At the PET-MAD-S 1.6 (machine-learned potential) level, a substitutional cadmium impurity at the gallium site (site 1 of 2) in defect chalcopyrite mercury gallium telluride (1 in 10) shows an energy of substitution of 0.38 eV.
At the PET-OMAD-S (machine-learned potential) level, Zn substituting for In (site 4 of 6) in In3As2Sb (space group P1) (1 in 12) shows an energy of substitution of 0.31 eV.
At the r²SCAN level, a substitutional mercury impurity at the thallium site in intermetallic BaMg2Tl (space group No. 225) (1 in 8) shows an energy of substitution of -0.14 eV.
According to r2SCAN+D3(BJ)-ATM, a substitutional boron impurity at the nitrogen site (next to 1 Hf, 1 Ti and 4 Zr) in hafnium zirconium titanium nitride HfZr2Ti2N5 (space group No. 8) (1 in 15) (remark: doubtful: it includes the strain energy of another functional's geometry) has an energy of substitution of 2.72 eV.
At the SevenNet-l3i5 (machine-learned potential) level, C substituting for N in cubic Hf3N4 (space group I-43d) (1 in 16) shows an energy of substitution of 2.85 eV.
According to vdW-DF-C09, a substitutional nitrogen impurity at the carbon site in Y2CH2 (space group No. 164) (1 in 6) (remark: doubtful: it includes the strain energy of another functional's geometry) has an energy of substitution of -3.73 eV.
According to PBEsol, a substitutional oxygen impurity at the nitrogen site (site 1 of 2) in β-trisilicon tetranitride (space group No. 176) (1 in 24) (remark: doubtful) has an energy of substitution of 1.09 eV.
According to PBEsol, a substitutional palladium impurity at the nickel site (16-fold site) in intermetallic HfNi5 (space group No. 216) (1 in 20) has an energy of substitution of -0.70 eV.
At the PBE level, Ga substituting for Co in MnCoB4 (space group Pmm2) (1 in 4) (remark: doubtful: it includes the strain energy of another functional's geometry) shows an energy of substitution of 3.30 eV.
At the PBE+D3(BJ) level, P substituting for S (next to 3 Mo) in MoVS4 (space group P-6m2) (1 in 16) shows an energy of substitution of 1.77 eV.
According to PET-OMat-S (machine-learned potential), P substituting for Ge in GeSi3 (space group P3m1) (under -1.5% of biaxial strain in the (0001) plane, 1 in 9) has an energy of substitution of -0.09 eV.
According to PBEsol, a substitutional barium impurity at the potassium site in muriate of potash (space group No. 221) (1 in 16) (remark: doubtful: it includes the strain energy of another functional's geometry) has an energy of substitution of 1.18 eV.
According to r²SCAN, Y substituting for Ca in CaB3C3 (space group R3m) (1 in 4) has an energy of substitution of -1.04 eV.
At the SCAN level, a substitutional silicon impurity at the aluminum site (site 2 of 3) in intermetallic MoAl5 (space group No. 182) (1 in 30) (remark: doubtful: it includes the strain energy of another functional's geometry) shows an energy of substitution of 0.67 eV.
According to WC, a substitutional nitrogen impurity at the oxygen site (site 4 of 4) in rhenium molybdenum oxide Re3MoO12 (space group No. 123) (1 in 24) (remark: doubtful: it includes the strain energy of another functional's geometry) has an energy of substitution of 3.31 eV.
At the LDA level, Sb substituting for Te in NbWS3Te (space group P3m1) (under +0.8% of biaxial strain in the (0001) plane (on the ordered crystal's own axes), 1 in 4) (remark: doubtful: it includes the strain energy of another functional's geometry) shows an energy of substitution of 1.11 eV.